rev-vdW-DF2//r2SCAN+rVV10 gives the reaction O-H* + Mn(EtCp)2 → O-Mn(EtCp)* + EtCpH (first ligand exchange) on α-cristobalite SiO2(101) with 4.9 single silanols per nm² (1.63 nm² cell) (remark: r2SCAN+rVV10 missed its lab check on barriers; a higher saddle may lie on the way; a spin crossing wasn't calculated) a forward reaction barrier from the adsorbed state of 1.50 eV, a backward barrier from the adsorbed products of 0.68 eV and an energetic span δE, max(Ej − Ei) with state j after state i, desorption included of 1.76 eV. RPBE//r2SCAN+rVV10 predicts that the reaction NH3(g) → NH2* + H* (dissociative adsorption) at neighbouring atoms of two dimers in one row (bare Si and bare Si) on 2×1 reconstruction of the clean Si(001) surface (A = 2.36 nm² per surface cell) (remark: r2SCAN+rVV10 missed its lab check on barriers; the path was followed in a higher electronic state) has a forward reaction barrier from the adsorbed state of 1.05 eV, an apparent barrier referenced to separated reactants of -0.04 eV and an Ea,rev of 1.37 eV.